First-principles data

formula, space group, system, theory, remark, result
delafossite LaCuO₂, "R3̄m, no. 166", "point defect Eu_{La}, x_Eu = 25%", r2SCAN, -, total spin magnetic moment of the cell 6 μ_B; maximum spin magnetic moment on a single atom 6.168 μ_B
Ti-Fe-Co compound Ti₁₂FeCo₃, "C2/m, no. 12", -, EAM (force field), -, atomic volume 16.0 Å3/atom
Sc10SnSiSe8, P4/m, -, OFR2, doubtful: it includes the strain energy of another functional's geometry, Sc₅SnSe₄–Sc₅SiSe₄ mixing energy (I4/m endmembers as reference) 0.614 meV per atom
CaPtAs, P-6m2, -, PBEsol, -, density of states N(E) averaged over approximately E_F ± 0.4 eV 0.435 states/eV per atom
Ba-Ag-Zn compound Ba₄AgZn, "P4/mmm, no. 123", -, r2SCAN, -, density of states N(E) averaged over approximately E_F ± 0.4 eV 0.985 states/eV per atom
Hf3Ni2Si4, C2/m, "(010) surface, 7.8 Å film", r2SCAN, -, density of states N(E) averaged over approximately E_F ± 0.2 eV 0.433 states/eV per atom
K4TlInCl6, C2/m, -, LDA, doubtful, directionally averaged hole effective mass (harmonic mean) 1.081 mₑ
Sc-Cu-Bi compound Sc₂Cu₂Bi, "P4/mbm, no. 127", -, HISS, -, computed electronic band gap 0.00 eV
Cd4HgSSe4, Imm2, -, PET-OMat-S (machine-learned potential), -, Voigt–Reuss–Hill shear modulus 15.20 GPa; polycrystalline Young's modulus (Hill) 41.01 GPa; Poisson's ratio (Hill) 0.349; longitudinal acoustic velocity (polycrystalline average) 3.401 km/s; polycrystalline shear wave velocity 1.639 km/s; Debye temperature derived from elastic moduli 178.0 K
tin platinum germanide SnPtGe, "F4̄3m, no. 216", "point defect Bi_{Ge}, 1 of 8 replaced", HSEsol, -, density of states N(E) averaged over approximately E_F ± 0.4 eV 0.356 states/eV per atom
Fr₂WOCl₅(100) slab, "I4mm, no. 107", 3.6 Å thick, HSE06, -, vacuum work function 4.41 eV
ordered InAs₀.₄Sb₀.₆, "Imm2, no. 44", -, PBEsol, -, bulk modulus 47 GPa
francium nickel chloride Fr₂NiCl₆, "Fm3̄m, no. 225", -, PBEsol, -, formation energy from the elements -1.23 eV/atom
Ca-Ir-Zn compound Ca₂IrZn₆, "P3̄m1, no. 164", "(0001) surface, 11.9 Å thick", vdW-DF-C09, -, vacuum work function 3.47 eV
ZrTi5C6, P-3m1, "N substituting for C (site 1 of 3), 1 in 24", mBEEF, -, density of states N(E) averaged over approximately E_F ± 0.4 eV 0.142 states/eV per atom
H₂Ti₆O₁₃, "C2/m, no. 12", -, MS1, -, computed largest gap near E_F 3.564 eV; computed ε(lowest unoccupied) − ε(highest occupied) 3.564 eV
Nb2Co3Ag, Ama2, "(010) surface, 12.4 Å film", r2SCAN, -, nearest-neighbor distance averaged over all atoms 2.417 Å; extent of the slab's atomic coordinates along the surface normal 11.18 Å; minimum nearest-neighbour distance 2.304 Å
Ta5Ru, Cmmm, "(010) surface, 6.8 Å film", PET-MAD-S 1.6 (machine-learned potential), -, surface energy 2.90 J/m^2
Ti-Zn-Ga compound Ti₄ZnGa₁₁, "P4mm, no. 99", "point defect Hf_{Ti} (site 2 of 4), x_Hf = 25%", r2SCAN, -, cell parameter a 3.862 Å; unit-cell parameter c 16.79 Å; average distance from the dopant site to its 12 nearest neighbors 2.875 Å; relative variation of the volume per atom 2.239 %
ordered HfS₁.₂₅Se₀.₇₅, "P3m1, no. 156", "point defect v_{Se}⁰ (site 1 of 3), 36-atom supercell", r²SCAN+D3(BJ), -, mean outward relaxation of the nearest neighbours around the defect 0.349 Å; maximum change in position of a host atom 0.369 Å
FrLiZnPo₂, "I4̄m2, no. 119", -, PBEsol, without LO-TO splitting, highest phonon wavenumber at q = 0 (without LO–TO splitting) 312 cm⁻¹
Ti6CoS2, P-62m, -, vdW-DF-cx, doubtful: it includes the strain energy of another functional's geometry, formation energy from the elements -0.95 eV/atom
Ca-Pt-Zn-Ga compound Ca₂Pt₄Zn₃Ga, "P4̄m2, no. 115", "point defect v_{Ca}⁰, 30-atom supercell", HSE06, -, density of states N(E) averaged over approximately E_F ± 0.4 eV 0.261 states/eV per atom
copper germanide Cu₅Ge, "C2/m, no. 12", "point defect Cu_{Ge}⁰, 36-atom supercell", HSE06, -, density of states N(E) averaged over approximately E_F ± 0.4 eV 0.240 states/eV per atom
ruthenium oxide RuO₂, "Pa3̄, no. 205", -, HISS, -, density of states N(E) averaged over approximately E_F ± 0.4 eV 0.261 states/eV per atom
Al₄CO₄, "Cmc2₁, no. 36", "point defect S_{C}, 1 of 4 replaced", WC, doubtful: it includes the strain energy of another functional's geometry, substitutional energy 2.44 eV
GeNb₂SiSb₂, "P4̄m2, no. 115", "point defect Nb_{Sb}⁰, 24-atom supercell", r2SCAN, -, mean outward relaxation of the nearest neighbours around the defect -0.037 Å; maximum change in position of a host atom 0.065 Å
CsICl₆(112̄0) slab, "R3̄m, no. 166", 5.0 Å thick, r2SCAN, -, IP 7.52 eV
Au-Ag compound Au₇Ag₆, "R3̄m, no. 166", "point defect Pb_{Ag} (16-fold site), 1 of 24 replaced", r²SCAN+rVV10, -, density of states N(E) averaged over approximately E_F ± 0.4 eV 0.258 states/eV per atom
barium niobium oxide BaNb₂O₆, "Pbam, no. 55", "(100) surface, 9.1 Å thick", PBEsol, -, surface energy 0.70 J/m^2
Ta-Ru-Pd compound TaRuPd₂, "P4/mmm, no. 123", -, PBEsol, -, density of states N(E) averaged over approximately E_F ± 0.4 eV 0.656 states/eV per atom
orthorhombic MgSiN₂, "Pna2₁, no. 33", "point defect Sn_{Si}, 1 of 8 replaced", LDA, doubtful: it includes the strain energy of another functional's geometry, substitutional energy 4.09 eV